Simulation summary

ωB97M-V/SMD//B3LYP-D4 with no outer waters predicts that [Ru(NO3)(OH)3(H2O)2]⁰(aq) (octahedral, triplet, ligand bound by 1 O; ligand, in any protonation state: nitrate) has a Wiberg bond order from Ru to the ligand's O of 0.30, a lowest Wiberg bond order from Ru to hydroxide of 0.74, a highest Wiberg bond order from Ru to hydroxide of 0.81, a lowest Wiberg bond order from Ru to water of 0.25 and a highest Wiberg bond order from Ru to water of 0.27.